[r²SCAN] Zn7MgSe8 [No. 216], Al replacing Zn (Al_Zn), ordered alloy, 24g site, CN = 4 (Se), mean bond 2.46 Å: nearest-neighbour Al–Se distance, charge state +1 = 2.40 Å, distance of the Al atom from the lattice site, charge +1 = 0.01 Å